DFT results

## ZnMn2P2O8 (No. 15)
r2SCAN+U results
electron effective mass along [010]: 0.46 m_0
electron effective mass perpendicular to that direction: 0.49 m_0

## V2Eu2SrO8 (No. 166)
DFT-r2SCAN results
per-atom electron population of the occupied O(2p) states: 4.8
oxygen 2p band centre (filled states only, valence band top at zero): -5.35 eV

## Cr3ZrGe2 (No. 194)
DFT-r2SCAN results
on-site magnetic moment m_Zr: -0.18 Bohr magnetons
on-site magnetic moment m_Ge: -0.07 Bohr magnetons

## GeN2Br2 (No. 12)
r2SCAN+rVV10 results
shortest N–N distance: 1.09 Å
first-neighbor distance r(Ge–Br): 2.81 Å

## Ga2Ba6I3Br (No. 12)
r2SCAN+rVV10 results
formation energy from the elements: -1.28 eV/atom

## Y2IrAgC (P4/mmm)
DFT-r2SCAN results
elastic stiffness C11: 212 GPa
elastic stiffness C12: 38.9 GPa
elastic stiffness C13: 58.0 GPa
elastic stiffness C33: 444 GPa
elastic stiffness C44: 40.9 GPa
elastic stiffness C66: 40.0 GPa

## tungstenite (WS2) (No. 194)
r2SCAN + spin-orbit coupling results
spin-orbit-induced spin splitting in the valence band: 0.00 meV
valence-band spin-splitting constant: 0.00 eV Å
spin splitting of the conduction band: 0.00 meV
linear spin-splitting coefficient of the conduction band: 0.00 eV Å

## Pt4Y2La (No. 71)
DFT-r2SCAN results
ρ × λ (worst axis): 24.4 ×10⁻¹⁶ Ω m²

## Al2Au2Nd (No. 129)
DFT-r2SCAN results
elastic stiffness C11: 172 GPa
elastic stiffness C12: 60.3 GPa
elastic stiffness C13: 89.7 GPa
elastic stiffness C33: 157 GPa
elastic stiffness C44: 50.6 GPa
elastic stiffness C66: 34.1 GPa

## Sr3Ir2O9 (R-3c)
DFT-r2SCAN results
average electron effective mass: 8.20 m_0

## PtIrBa2Ge (No. 129)
DFT-r2SCAN results
remark: metallic, and in good metals electrons carry most of the heat
B/G: 2.48
longitudinal elastic wave velocity (vl): 3.07 km/s
shear-wave speed cs: 1.57 km/s
average sound speed v_avg: 1.76 km/s
Debye temperature: 171 K
minimum lattice thermal conductivity κ_min: 0.37 W/(m·K)

## SnZnPd4Sc2 (No. 166)
DFT-r2SCAN results
G: 39.1 GPa
E: 107 GPa
lateral contraction ratio ν: 0.37
mass per unit volume: 8.73 g/cm³
bulk modulus: 136 GPa
universal anisotropy index A^U: 2.2

## Ca2SmTaO6 (Pc)
r2SCAN shifted to the HSE06 gap results
remark: 4f levels left out
direct-transition absorption onset at α = 1 × 10⁴ cm⁻¹: 6.13 eV
calculated E_onset − Eg: 0.07 eV
direct-transition absorption onset at α = 10 × 10⁴ cm⁻¹: 6.24 eV
α_direct at λ = 589 nm: 0.00 per μm
theoretical maximum power conversion efficiency of a 0.5 μm thick solar cell from direct absorption: 0.0 %

## C21H13ClO (No. 2)
r2SCAN+rVV10 shifted to the HSE06 gap results
calculated E_onset − Eg: 0.01 eV
direct-transition absorption onset at α = 10 × 10⁴ cm⁻¹: 2.66 eV
α_direct at λ = 589 nm: 0.00 per μm
theoretical maximum power conversion efficiency of a 0.5 μm thick solar cell from direct absorption: 10.1 %

## AlTe (R-3m)
r2SCAN+rVV10 results
average atomic basin volume of aluminum from Bader analysis: 11.4 Å3
average atomic basin volume of tellurium from Bader analysis: 47.9 Å3

## CoMn2 (No. 12)
DFT-r2SCAN results
elastic stiffness C11: 176 GPa
elastic stiffness C12: 78.2 GPa
elastic stiffness C13: 87.8 GPa
elastic stiffness C22: 256 GPa
elastic stiffness C23: 2.3 GPa
elastic stiffness C33: 266 GPa

## BaSr2Al5 (P63/mmc)
DFT-r2SCAN results
average partial charge on barium by Bader partitioning: 1.14 e
average partial charge on strontium by Bader partitioning: 1.24 e
average partial charge on aluminum by Bader partitioning: -0.72 e

## Cu3MgY4 (No. 47)
DFT-r2SCAN results
partial DOS of Y 4d states at EF per eV and Y atom: 0.86
partial DOS of Cu 3d states at EF per eV and Cu atom: 0.090

## Zr2CSe (No. 166)
DFT-r2SCAN results
reflectance trough wavelength: 430 nm
reflectance at the dip: 33 %

## MnNaCs3Cl6 (No. 167)
r2SCAN+U+rVV10 results
average atomic basin volume of cesium from Bader analysis: 37.1 Å3
average atomic basin volume of sodium from Bader analysis: 9.7 Å3
average atomic basin volume of manganese from Bader analysis: 11.4 Å3
average atomic basin volume of chlorine from Bader analysis: 33.6 Å3

## H3O4N (No. 33)
r2SCAN+rVV10 results
B/G: 1.77
longitudinal elastic wave velocity (vl): 3.97 km/s
shear-wave speed cs: 2.26 km/s
average sound speed v_avg: 2.51 km/s
Debye temperature: 364 K
minimum lattice thermal conductivity κ_min: 1.1 W/(m·K)

## Dion–Jacobson Nb2PrRbO7 (No. 74)
DFT-r2SCAN results
average partial charge on rubidium by Bader partitioning: 0.90 e
average partial charge on praseodymium by Bader partitioning: 2.25 e
average partial charge on niobium by Bader partitioning: 2.84 e
average partial charge on oxygen by Bader partitioning: -1.26 e

## AlAg2Sc3 (No. 65)
DFT-r2SCAN results
hyperbolic window width: 0.00 eV
average interband dielectric loss factor ε″ over the 800–2500 nm band: 23

## TiZrSe4 (No. 12)
DFT-HSE06 results
calculated E_gap: 0.44 eV